When ScNiCu (Cmcm) is calculated with r²SCAN, the phonon-limited resistivity at 300 K is 20.4 μΩ cm.
When LiSi2N3 (Cmc2_1) is calculated with AMSET without the carriers' screening of phonons (r2SCAN's bands fitted to HSE06's, with spin-orbit coupling), the mobility of holes at 600 K by AMSET is 5 cm²/(V s), the peak power factor with holes at 600 K by AMSET is 7.9 μW/(cm K²), the Seebeck coefficient with 10¹⁹ holes per cm³ at 600 K by AMSET is 516 μV/K, the peak figure of merit with holes at 600 K for an assumed lattice is 0.41, the mobility of holes at 600 K by AMSET along the second-best axis is 4 cm²/(V s) and the rate at which polar phonons scatter holes in the pure crystal at 600 K is 144.3 per ps.
When AgPN2 (I-42d) is calculated with an independent-particle absorption spectrum (r2SCAN, shifted to HSE06's gap), the calculated height of the onset of absorption above the band gap is 1.03 eV, the birefringence at 589 nm is 0.041 and the refractive index at 589 nm is 2.30.
When Ca2AsI (R-3m) is calculated with r2SCAN+rVV10, the lattice thermal conductivity along a at 300 K by the Boltzmann equation in r2SCAN is 2.88 W/(m K), the lattice thermal conductivity along b at 300 K by the Boltzmann equation in r2SCAN is 2.88 W/(m K), the lattice thermal conductivity along c at 300 K by the Boltzmann equation in r2SCAN is 1.61 W/(m K), the free path beyond which half of the heat is carried at 300 K by the Boltzmann equation in r2SCAN is 11.1 nm, the mean lattice thermal conductivity with one isotope of each element at 300 K by the Boltzmann equation in r2SCAN is 2.46 W/(m K) and the share of the heat-carrying phonons' scattering that is by four-phonon collisions at 300 K by the Boltzmann equation in r2SCAN is 13.3 %.